Simulation summary

1. epsilon-InSe, In_i defect: the study of a defect in DD-RSH-CAM (with r²SCAN+rVV10's lattice and size correction) defect's deepest level by DD-RSH-CAM, from the nearer band edge 0.16 eV
2. Zn4Te3Se (P-43m), interstitial Fe: the study of a defect in DD-RSH-CAM (with r²SCAN+rVV10's lattice and size correction) defect's deepest level by DD-RSH-CAM, from the nearer band edge 0.86 eV
3. La2CaS4 (#122), V_S defect: the study of a defect in DD-RSH-CAM (with r²SCAN's lattice and size correction) defect's deepest level by DD-RSH-CAM, from the nearer band edge 1.04 eV, anion vacancy's donor level below the conduction-band bottom, by DD-RSH-CAM 0.53 eV
4. ZrBa6O8 (#225), V_O defect: the study of a defect in DD-RSH-CAM (with r²SCAN's lattice and size correction) defect's deepest level by DD-RSH-CAM, from the nearer band edge 1.69 eV, anion vacancy's donor level below the conduction-band bottom, by DD-RSH-CAM 0.65 eV
5. CdGa4As4Se (R3m), Cd vacancy: the study of a defect in DD-RSH-CAM (with r²SCAN's lattice and size correction) defect's deepest level by DD-RSH-CAM, from the nearer band edge 0.64 eV
6. AgBaSF (#129), V_F defect: the study of a defect in DD-RSH-CAM (with r²SCAN's lattice and size correction) defect's deepest level by DD-RSH-CAM, from the nearer band edge 0.33 eV, anion vacancy's donor level below the conduction-band bottom, by DD-RSH-CAM 0.33 eV
7. ZnO, Cu_i defect: the study of a defect in DD-RSH-CAM (with r²SCAN's lattice and size correction) defect's deepest level by DD-RSH-CAM, from the nearer band edge 1.19 eV
8. CdSiN2 (#33), V_N defect: the study of a defect in DD-RSH-CAM (with r²SCAN+rVV10's lattice and size correction) defect's deepest level by DD-RSH-CAM, from the nearer band edge 0.92 eV
9. Cd4HgS5 (#160), H_i defect: a hydrogen-like model (on r²SCAN+rVV10's band mass) (remark: a hydrogen-like estimate) defect's deepest level by DD-RSH-CAM, from the nearer band edge 0.01 eV, interstitial hydrogen's donor level below the conduction-band bottom, by DD-RSH-CAM 0.01 eV
10. HgAg2GeTe2Se2 (#5), Ge_Ag defect: the study of a defect in DD-RSH-CAM (with r²SCAN+rVV10's lattice and size correction) defect's deepest level by DD-RSH-CAM, from the nearer band edge 0.25 eV
11. Zn4Se3S (#215), Mg_i defect: the study of a defect in DD-RSH-CAM (with r²SCAN's lattice and size correction) defect's deepest level by DD-RSH-CAM, from the nearer band edge 0.17 eV
12. TbBr3 (#194), V_Br defect: the study of a defect in DD-RSH-CAM (with r²SCAN+rVV10's lattice and size correction) (remark: 4f levels left out) defect's deepest level by DD-RSH-CAM, from the nearer band edge 0.58 eV, anion vacancy's donor level below the conduction-band bottom, by DD-RSH-CAM 0.58 eV
13. MoHgO4 (#15), H_i defect: the study of a defect in DD-RSH-CAM (on r²SCAN's structures) defect's deepest level by DD-RSH-CAM, from the nearer band edge 1.57 eV, interstitial hydrogen's donor level below the conduction-band bottom, by DD-RSH-CAM 1.57 eV
14. InSiTe3 (#162), Na_In defect: the study of a defect in DD-RSH-CAM (with r²SCAN+rVV10's lattice and size correction) defect's deepest level by DD-RSH-CAM, from the nearer band edge 0.41 eV
15. MgCa2O3 (#164), Ca_i defect: the study of a defect in DD-RSH-CAM (with r²SCAN's lattice and size correction) defect's deepest level by DD-RSH-CAM, from the nearer band edge 1.12 eV
16. GaN, Cu_i defect: the study of a defect in DD-RSH-CAM (in r²SCAN's lattice) defect's deepest level by DD-RSH-CAM, from the nearer band edge 0.71 eV
17. wurtzite CdS (#186), Be_i defect: a hydrogen-like model (on r²SCAN+rVV10's band mass) (remark: a hydrogen-like estimate) defect's deepest level by DD-RSH-CAM, from the nearer band edge 0.12 eV